{"compound": "amorphous In-Zn-O with In:Zn = 1:2", "system": "O atom (bonded to 1 In and 3 Zn; to 1 In and 2 Zn without the defect; 3.73 Å from the defect) at an O vacancy with two H 4.3 Å away (charge 0; as two H on metals; the missing O was bonded to 4 In; the metals nearest to the vacant site are In at 2.2 Å, In at 2.7 Å, In at 2.7 Å, In at 2.9 Å and Zn at 3.0 Å)", "method": "LAK on r²SCAN geometries", "remark": "such values missed their lab check; a learned potential made the glass; includes a lasting rearrangement of the glass", "NQCC C_Q for ¹⁷O [MHz]": 1.23}
{"compound": "amorphous mixed oxide of indium, gallium and zinc in the atomic proportions 1:3:2", "system": "O atom (bonded to 1 In and 2 Ga at 1.87 to 2.09 Å), defect-free, melt-quenched sample 8", "method": "LAK on r²SCAN geometries", "remark": "such values missed their lab check; a learned potential made the glass", "NQCC C_Q for ¹⁷O [MHz]": 5.51}
{"compound": "amorphous In-Ga oxide (In:Ga = 1:2)", "system": "O atom (bonded to 1 In and 3 Ga; 3.64 Å from the defect) at an O vacancy holding two H (charge 0; as two H on metals; the missing O was bonded to 1 In and 2 Ga; nearest metals Ga at 2.0 Å, Ga at 2.2 Å, In at 2.3 Å, Ga at 2.8 Å and Ga at 3.5 Å)", "method": "DFT-r2SCAN", "remark": "such values missed their lab check; a learned potential made the glass", "NQCC C_Q for ¹⁷O [MHz]": 1.18, "η (EFG)": 0.34}
{"compound": "amorphous mixed oxide of indium, gallium and zinc in the atomic proportions 3:2:1", "system": "O atom (bonded to 4 In; 3.26 Å from the defect) at an O vacancy with one H 2.4 Å away (charge -1; as H on metal; the missing O was bonded to 1 In, 1 Ga and 2 Zn; the metals nearest to the vacant site are In at 1.7 Å, In at 1.9 Å, Ga at 2.5 Å, In at 2.5 Å and In at 3.4 Å)", "method": "DFT-r2SCAN", "remark": "such values missed their lab check; a learned potential made the glass; it may ionize in a larger cell; metals trap two of the electrons, and in HSE06 such forms are almost never as stable as charge +1", "NQCC C_Q for ¹⁷O [MHz]": -1.81, "η (EFG)": 0.28}